Crystal, Symmetry, Theory, Remark, Formation energy [eV per atom]
tetragonal NaCdSb, "P4/nmm, No. 129", DFT-LDA, -, -0.34
Cs2NaAlBr6, Fm-3m, DFT (PBEsol), -, -1.65
ZrReS2Te2, P3m1, DFT-LDA, -, -0.60
BaNiSnSb, Cmcm, DFT (PBEsol), -, -0.62
hexagonal Hf4InAl, "P-6m2, No. 187", r²SCAN+SOC, -, -0.23
triclinic MnPtSe4, "P-1, No. 2", MS0, doubtful: it includes the strain energy of another functional's geometry, -0.45
CaGaSi, Imma, rVV10, doubtful: it includes the strain energy of another functional's geometry, -0.27
orthorhombic Ba2Ir2CoRhB4, "C222, No. 21", vdW-DF-cx, -, -0.49
InGa4P3As2, Imm2, r2SCAN meta-GGA, -, -0.46
tetragonal BeAg2SiS4, "I-42m, No. 121", BEEF-vdW, -, -0.54
Cs2Au2ZrS3Se, P1, optB88-vdW, -, -1.12
In2TiH6, C2/m, rVV10, -, 0.19
rhombohedral Nb2WB6, "R-3m, No. 166", rSCAN, -, -0.50
orthorhombic HfVCN, "Pmn2_1, No. 31", DFT (PBEsol), -, -0.83
tetragonal AgCuAlGaTe4, "I-4, No. 82", GAM, -, -0.11
La3Zn2, I4/mmm, optB88-vdW, doubtful: it includes the strain energy of another functional's geometry, -0.28